## near-interface V_Ga for SiO2 on polar-face GaN, 3.3 Å into the GaN from interface 1, the Ga face, (0001), of GaN against SiO2, at a site bonded to 4 N
HSE06 hybrid DFT results
remark: one site in one model; a broken-symmetry spin state
total spin magnetization in charge state +1: 0.00 μB
closest N–N distance across the vacancy at charge +1: 3.57 Å
Hirshfeld spin moment of the N atom carrying the most spin, charge state +1: -0.80 μB

## the reaction Ru(C2H5)Cl3* → Ru(C2H4)Cl3* + H* on Al/Ru-terminated RuAl(110)
harmonic transition-state theory on r²SCAN+rVV10//rev-vdW-DF2 results
remark: the same calculation in rev-vdW-DF2 missed its lab check on barriers; the slab's lower magnetic state isn't used
log10 of the forward rate constant in s⁻¹ at 200 °C: 9.1
log10 of the forward rate constant in s⁻¹ at 300 °C: 9.8
log10 of the forward rate constant in s⁻¹ at 400 °C: 10.2
common logarithm of the rate constant of the back reaction in s⁻¹ per site, at 300 °C and unit coverages: 6.2

## silicon (Si), Se(Si)-As(Si) pair, charge 0, spin 1/2, about C3v symmetry, nucleus: Se with 3 Si at 2.41 Å, part of the defect, 2.41 Å from the atom with the most spin
DD-PBE0 on HSE06 geometries results
remark: probably depends on the cell's size; the isotropic part lacks core polarization
A_iso(⁷⁷Se): 878 MHz
axial part b of the ⁷⁷Se hyperfine interaction (A∥ = a_iso + 2b): 10.9 MHz

## Sb cluster of 6 atoms on β-Si3N4(10-10) carrying 4.5 NH2/nm² and 4.5 NH/nm², unreacted with the surface
rev-vdW-DF2 results
remark: the same calculation in r2SCAN+rVV10 missed its lab check; the flat form isn't level
energy of the non-flat (heaped or upright) geometry referenced to the flat-lying geometry: -1.05 eV

## hydroxylated monoclinic HfO2(-111), with 2.3 terminal OH and 2.3 bridging OH per nm², reaction OH* + H2O2 → OOH* + H2O (surface group's replacement), 1.31 nm² cell
RPBE//r²SCAN+rVV10 results
remark: not checked against measurements; includes a rearrangement of the surface; the reference surface relaxed to a lower form; the surface rearranged as it relaxed
energy change on reactant adsorption (adsorbed minus separated): -0.75 eV

## elementary step Ir(cyclo[CCH2CH2CHCHCH2CH2CH])(ads) → Ir(ads) + cyclo[CCH2CH2CHCHCH2CH2CH](ads) on Ir(111) at an N precoverage of 3.9 nm⁻², 1.03 nm² cell
harmonic transition-state theory on r²SCAN+rVV10//rev-vdW-DF2 results
remark: the same calculation in rev-vdW-DF2 missed its lab check on clean surfaces' barriers; a lower path may have been missed; DFT didn't follow the whole path; the saddle is mainly another motion than the bond's breaking
log10 of the forward rate constant in s⁻¹ at 200 °C: -20.0
log10 of the forward rate constant in s⁻¹ at 300 °C: -14.1
log10 of the forward rate constant in s⁻¹ at 400 °C: -10.0

## germanium (100) surface in the 2×1 reconstruction with one hydrogen atom at each end of every dimer, etch step (*Ge)2Ge(OH)2 + H2O(g) + H2O(g) → (*Ge)Ge(OH)3 + *GeH + H2O(g) (H2O breaking the Ge-Ge back bond, with a second H2O as the proton's relay; once the site has reacted with 1 H2O), 1.28 nm² cell
RPBE//r²SCAN+rVV10 results
remark: not checked against measurements
co-adsorption energy of the two reactant molecules (negative if bound): -0.40 eV
reaction energy ΔE_r (free reactants → free products): 0.66 eV
reaction energy ΔE_r (free reactants to adsorbed products, desorption excluded): 0.72 eV
E_des of the gaseous product: -0.05 eV

## cubic Os-Al compound OsAl [Pm-3m], yttrium diffusion by exchange with a vacancy, on Os's site, paired with a vacancy of Os
optB86b-vdW on r²SCAN geometries results
remark: the same calculation in r2SCAN missed its lab check; an upper bound
E_a for diffusion at constant c_v: 2.50 eV